Calculated properties

Crystal & Symmetry & Case & Method & G0W0 electron effective mass along the lightest direction [m0] & Largest principal electron effective mass (G₀W₀) [m0] & Assured electron DOS mass m$_{de}$ from one-shot GW [m0] & n-type Fermi surface complexity factor N$_{v}$*K* from G0W0 & Assured n-type complexity factor calculated with G0W0 \\
\hline
BiInO4 & P2/c & start: HSE06, carriers: electrons & G₀W₀@HSE06 & 0.15 & 0.20 & 0.17 & 1 & 1 \\